NbIr₃ (P6₃/mmc, no. 194) / DFT-r2SCAN / principal component of the electric field gradient at the iridium site: -10.4 ×10²¹ V/m² / asymmetry parameter of the electric field gradient at Ir: 0.55
Ba6PtAu2 (P21/c) / DFT-r2SCAN / principal component of the electric field gradient at the platinum site: -6.73 ×10²¹ V/m² / asymmetry parameter of the electric field gradient at Pt: 0.74 / principal component of the electric field gradient at the gold site: -11.5 ×10²¹ V/m² / asymmetry parameter of the electric field gradient at Au: 0.03 / magnitude of the Au quadrupole coupling constant: 153 MHz / highest ν_NQR(Au): 76.4 MHz
LaY2Ni (Pnma) / DFT-r2SCAN / principal component of the electric field gradient at the lanthanum site: 10.2 ×10²¹ V/m² / asymmetry parameter of the electric field gradient at La: 0.14 / magnitude of the La quadrupole coupling constant: 50.8 MHz / highest ν_NQR(La): 10.9 MHz / principal component of the electric field gradient at the yttrium site: 4.06 ×10²¹ V/m² / asymmetry parameter of the electric field gradient at Y: 0.74
TbIr₃B₂ (P6/mmm, no. 191) / DFT-r2SCAN / principal component of the electric field gradient at the iridium site: 16.0 ×10²¹ V/m² / asymmetry parameter of the electric field gradient at Ir: 0.46 / magnitude of the Ir quadrupole coupling constant: 316 MHz / highest ν_NQR(Ir): 163 MHz / principal component of the electric field gradient at the boron site: -0.30 ×10²¹ V/m²
Ti₄Rh₃Pt₂ (C2/m, no. 12) / DFT-r2SCAN / principal component of the electric field gradient at the platinum site: 19.9 ×10²¹ V/m² / asymmetry parameter of the electric field gradient at Pt: 0.18
ZnAu2I4 (I-42m) / r2SCAN+rVV10 / principal component of the electric field gradient at the gold site: -1.23 ×10²¹ V/m² / asymmetry parameter of the electric field gradient at Au: 0.00 / magnitude of the Au quadrupole coupling constant: 16.2 MHz / highest ν_NQR(Au): 8.11 MHz
La₃PtGa₁₀ (Pmmm, no. 47) / DFT-r2SCAN / principal component of the electric field gradient at the platinum site: -3.42 ×10²¹ V/m² / asymmetry parameter of the electric field gradient at Pt: 0.36
Ca₂Ni₃PtSb₄ (P-4m2, no. 115) / DFT-r2SCAN / principal component of the electric field gradient at the platinum site: -1.90 ×10²¹ V/m² / asymmetry parameter of the electric field gradient at Pt: 0.00
K2Na2IrO4 (P21/c) / DFT-r2SCAN / principal component of the electric field gradient at the iridium site: 53.0 ×10²¹ V/m² / asymmetry parameter of the electric field gradient at Ir: 0.07 / magnitude of the Ir quadrupole coupling constant: 1045 MHz / highest ν_NQR(Ir): 523 MHz
Sc3Au2In3 (P-62m) / DFT-r2SCAN / principal component of the electric field gradient at the gold site: 7.37 ×10²¹ V/m² / asymmetry parameter of the electric field gradient at Au: 0.00
BaLaPt8B2 (P6/mmm) / DFT-r2SCAN / principal component of the electric field gradient at the boron site: -0.23 ×10²¹ V/m² / magnitude of the B quadrupole coupling constant: 0.230 MHz / highest ν_NQR(B): 0.115 MHz
Na₃Tl₃HgBr₈ (R-3m, no. 166) / r2SCAN+rVV10 / principal component of the electric field gradient at the mercury site: 1.38 ×10²¹ V/m² / asymmetry parameter of the electric field gradient at Hg: 0.00 / magnitude of the Hg quadrupole coupling constant: 13.0 MHz / highest ν_NQR(Hg): 6.48 MHz
Sr₅AgZn₂ (I4/mcm, no. 140) / DFT-r2SCAN / principal component of the electric field gradient at the silver site: -5.43 ×10²¹ V/m² / asymmetry parameter of the electric field gradient at Ag: 0.01 / principal component of the electric field gradient at the zinc site: 1.83 ×10²¹ V/m² / asymmetry parameter of the electric field gradient at Zn: 0.65 / magnitude of the Zn quadrupole coupling constant: 5.40 MHz / highest ν_NQR(Zn): 1.51 MHz
ZrVIr (Imma, no. 74) / DFT-r2SCAN / principal component of the electric field gradient at the iridium site: -10.6 ×10²¹ V/m² / asymmetry parameter of the electric field gradient at Ir: 0.66 / magnitude of the Ir quadrupole coupling constant: 209 MHz / highest ν_NQR(Ir): 112 MHz
AuRhSe₄ (C2/m, no. 12) / DFT-r2SCAN / principal component of the electric field gradient at the gold site: -42.5 ×10²¹ V/m² / asymmetry parameter of the electric field gradient at Au: 0.04 / magnitude of the Au quadrupole coupling constant: 562 MHz / highest ν_NQR(Au): 281 MHz
ScRhPtIn (I-4m2, no. 119) / DFT-r2SCAN / principal component of the electric field gradient at the platinum site: 8.57 ×10²¹ V/m² / asymmetry parameter of the electric field gradient at Pt: 0.00